Crystal & Symmetry & Functional & Remark & ΔH$_{f}$ [eV/atom] \\
\hline
ordered Ga$_{0.5}$Al$_{1.5}$Se$_{3}$ & Cm & DFT-LDA & doubtful: it includes the strain energy of another functional's geometry & -0.73 \\
AlVO4 & P-421m & DFT (PBE) & doubtful: it includes the strain energy of another functional's geometry & -2.40 \\
SnCd$_{4}$SeTe$_{4}$ & P4mm & MACE-MPA-0 (machine-learned potential) & doubtful: it includes the strain energy of another functional's geometry & 0.00 \\
ordered NbSe$_{0.25}$Te$_{1.75}$ & Pm & r²SCAN+rVV10 & doubtful: it includes the strain energy of another functional's geometry & -0.52 \\
Pb$_{6}$SSe$_{2}$Te$_{3}$ & C2/m & DFT (PBEsol) & - & -0.45 \\
CuNi & Cmmm & revPBE & doubtful: it includes the strain energy of another functional's geometry & 0.10 \\
Co$_{5}$Pd & P$\bar{6}$m2 & DFT (PBE) & - & 0.06 \\
AlPtCoTi & Pmmm & DFT (PBEsol) & - & -0.69 \\